In the lab, Ti2AlC (P63/mmc) shows a resistivity of 22.7 μΩ cm (ceramic) and a resistivity of 23 μΩ cm (300 K).
Task: estimate the DFT-r2SCAN result for Ti2AlC [R3m].
Answer: basal-plane resistivity due to electron-phonon scattering at room temperature 9.922 μΩ·cm, phonon-limited electrical resistivity ρc at room temperature 89.88 μΩ·cm, e-ph coupling constant 0.158 and electronic mean free path at room temperature 14.06 nm

Task: estimate the BEEF-vdW result for Cd₂Pd₃Si (cadmium palladium silicide) [R3̄m, rhombohedral].
Answer: N(E) within ~0.4 eV of EF 0.314 states/eV per atom

Task: estimate the DFT-HSE06 result for Hg₂Cd₄TeSSe₄ [Cm, monoclinic].
Answer: formation energy -0.58 eV atom⁻¹

Q: What does r2SCAN+D3(BJ) give for BaSrCd2F8 [Cm]?
A: The calculated electronic band gap is 4.53 eV.

Task: estimate the DFT-PBEsol result for SrSn2Te3 [P-3m1].
Answer: compression modulus 42 GPa

Q: What does DFT-HSE06 give for the Hf-Ag-Zn compound HfAgZn [P6̄m2, hexagonal]?
A: The calculated electronic band gap is 0.00 eV.

Task: estimate the DFT-HSE06 result for PNO [Cc, monoclinic] ((001) plane strained biaxially by +3%, remaining dimensions unchanged).
Answer: calculated electronic band gap 6.59 eV

Measurements on GaP (zincblende, F-43m) at ambient pressure find a static permittivity of 11.1 (298 K).
Task: estimate the r2SCAN+D4 result for wurtzite GaP [P6₃mc, hexagonal] (under 2 GPa pressure).
Answer: εs 10.8

Task: estimate the G0W0+BSE result for Li₂BaGeSe₂S₂ [Fmm2, orthorhombic] (cell parameters taken from Li₂PbGeSe₂S₂).
Answer: 589 nm refractive index with excitonic contributions included 2.424

Task: estimate the DFT-r2SCAN result for Rb2MgCdF6 [Fm-3m] (+1.5% biaxial strain in the (001) plane) (remark: without LO-TO splitting).
Answer: ω_max(Γ) 484 cm^-1

Task: estimate the MACE-MPA-0 (machine-learned potential) result for Ta₂W₂CN₃ [P3m1, trigonal].
Answer: formation energy -0.51 eV atom⁻¹

Task: estimate the DFT-r2SCAN result for the V-Ga compound VGa [Cmcm, orthorhombic].
Answer: N(E) within ~0.2 eV of EF 0.470 states/eV per atom and Fermi velocity averaged over the Fermi surface 2.973 10⁵ m/s

Task: estimate the DFT-HSE06 result for Be2TeO [P-4m2].
Answer: N(E) within ~0.4 eV of EF 0.076 states/eV per atom

Q: What does DFT-PBEsol give for Zn₃N₂ (zinc nitride) [C2/m, monoclinic]?
A: The atomic volume is 10.9 Å³/atom.

Task: estimate the PBEsol+SOC result for RuNO₂F₆ [Cmmm, orthorhombic].
Answer: maximum local spin moment 2.045 μ_B and maximum magnitude of the site-projected orbital moment 0.038 μ_B

Task: estimate the r2SCAN+D3(BJ) result for AgAuBr3Cl [Cc].
Answer: formation energy -0.50 eV atom⁻¹

Task: estimate the DFT-HSE06 result for the Ca-Zr-Pt compound CaZrPt₂ [P4/mmm, tetragonal] (remark: doubtful: it includes the strain energy of another functional's geometry).
Answer: formation energy -1.08 eV atom⁻¹

Q: What does optB88-vdW give for Ni2Co3Pd [P-6m2]?
A: The N(E) within ~0.2 eV of EF is 1.108 states/eV per atom, the spin polarization around the Fermi energy is -71.22 % and the maximum local spin moment is 1.754 μ_B.

Q: What does DFT-HSE06 give for Mg₄MnSe₂Te₃ [Imm2, orthorhombic] (remark: not the ground state)?
A: The lattice parameter a is 4.435 Å, the b is 4.434 Å, the lattice constant c is 30.95 Å, the volumetric mass density is 3.781 g/cm³ and the average distance from each atom to its closest neighbor is 2.686 Å.

Q: What does OFR2 give for IrNiSi₄ (iridium nickel silicide) [P4/mmm, tetragonal]?
A: The formation energy is -0.45 eV atom⁻¹.

Task: estimate the DFT-r2SCAN result for Ga2AlInAs3Sb [Cm] (+2% biaxial strain in the (100) plane).
Answer: lattice parameter a 8.336 Å, b 8.512 Å, lattice constant c 7.342 Å, volumetric mass density 4.938 g/cm³, average distance from each atom to its closest neighbor 2.532 Å and smallest first-neighbour distance of aluminum 2.494 Å

Task: estimate the DFT-r2SCAN result for Al₂SiTe [I4̄2d, tetragonal].
Answer: formation energy -0.20 eV atom⁻¹

Q: What does DFT-PBEsol give for Zn3Te2Se [Immm]?
A: The atomic volume is 21.2 Å³/atom.

Q: What does DFT-HSE06 give for the Ni-Au-In compound Ni₂AuIn [P4/mmm, tetragonal] (remark: without LO-TO splitting)?
A: The ω_max(Γ) is 219 cm^-1.